At the MACE-MPA-0 (machine-learned potential) level, phosphorus substituting for tellurium (P_Te) in wurtzite MgTe (substituted fraction x = 1/18) shows a substitution energy of 0.8 eV.
According to DFT-PBEsol, Cr substituting for Sn in Cd2Sn2GeO8 (space group P-1) (1 in 4) (remark: doubtful: it relaxed to a cell whose proportions differ from the given one's by over 8%) has a substitution energy of -0.6 eV.
According to DFT-PBE, vanadium substituting for tantalum (site 3 of 3) in Ti3Ta3C4Si2 (space group P3m1, #156) (substituted fraction x = 1/12) has a substitution energy of 0.6 eV.
At the r2SCAN+D3(BJ) level, Te substituting for S (site 4 of 7) in Sn4S7Se (space group P1) (1 in 14) (remark: doubtful: it includes the strain energy of another functional's geometry) shows a substitution energy of 0.9 eV.